Computed values

Formula & Functional & Remark & Hopping rate per path along the step edge, at its foot, at 25 °C [s⁻¹] & Hopping rate per path along the step edge, at its foot, at 100 °C [s⁻¹] & Hopping rate per path along the step edge, at its foot, at 250 °C [s⁻¹] & Hopping rate per path along the step edge, at its foot, at 400 °C [s⁻¹] \\
\hline
single Cu atom adsorbed at an A-type, square-microfaceted step of Rh(111) & transition-state theory on r²SCAN+rVV10 with PBEsol's prefactor & this method missed its lab check on barriers; the slab's magnetism may be an artefact & 18000 & 890000 & 7.7e+07 & 9.2e+08 \\
a single Rh adatom at an A step (with a square microfacet) of Ir(111) & transition-state theory on r²SCAN+rVV10 & this method missed its lab check on barriers & 0.00015 & 0.32 & 2000 & 260000 \\
a single Cu adatom at an A step (with a square microfacet), with Zn in every second site of its edge, of Cu(111) & transition-state theory on PBEsol with r²SCAN+rVV10's prefactor & the same calculation in r2SCAN+rVV10 missed its lab check on barriers; the added element's arrangement is assumed & 2.9e+06 & 5e+07 & 1.3e+09 & 7.5e+09 \\